Calculated properties

MnCrF5 (space group C2/c) by r2SCAN+U fit to orders => θ_CW (fit to energies of magnetic configurations) 17 K [lab value: MnCrF5 (phase not stated): Curie-Weiss temperature = -16 K (magnetic susceptibility)]